Formula & Case & Method & Remark & Log10 of the uptake rate on Ru(0001) over that on ZrO2 (150 °C) & Log10 of the uptake rate on Ru(0001) over that on ZrO2 (250 °C) & Log10 of the uptake rate on Ru(0001) over that on ZrO2 (350 °C) \\
\hline
bare Ru(0001) versus hydroxylated monoclinic ZrO2(-111), with 4.5 bridging OH per nm² & initial uptake of bis(ethylcyclopentadienyl)ruthenium after the inhibitor acetic acid (100 Pa; a layer with a one-molecule gap in each cell wherever it stays), precursor at 10 Pa & transition-state theory on rev-vdW-DF2//r²SCAN+rVV10 (no better than guessing on published processes) & this method missed its lab check on sticking probabilities; first steps on ideal surfaces, not a film's selectivity; this approach missed its lab check on selectivity; uptake on Ru(0001) is rough; uptake on ZrO2 may be too low & 19.2 & 15.5 & 13.1 \\